Simulation summary

* (10-10)-oriented Sn<sub>6</sub>SiO<sub>8</sub> surface in P6<sub>3</sub>mc, hexagonal: r²SCAN surface formation energy 0.2 J m-2
* Sr3La4O9 in Cc, (22-1) surface: r²SCAN surface formation energy 0.9 J m-2